Mg5In in Cmcm | r2SCAN meta-GGA | hyperbolic bandwidth: 0.00 eV | C* value in CIELAB colour space: 0.0 | lightness L*: 96 | CIE a*: 0.00 | CIELAB yellow-blue coordinate b*: 0.0 | lowest plasma energy E_p over electric-field directions: 6.11 eV
Ti8O5N3F8 in Pmmm | r2SCAN meta-GGA | hyperbolic bandwidth: 0.45 eV | C* value in CIELAB colour space: 16 | lightness L*: 46 | CIE a*: 13 | CIELAB yellow-blue coordinate b*: 9 | lowest plasma energy E_p over electric-field directions: 2.31 eV
In6Ga in P4/mmm | r2SCAN meta-GGA | hyperbolic bandwidth: 0.00 eV | C* value in CIELAB colour space: 0.0 | lightness L*: 95 | CIE a*: 0.00 | CIELAB yellow-blue coordinate b*: 0.0 | lowest plasma energy E_p over electric-field directions: 7.40 eV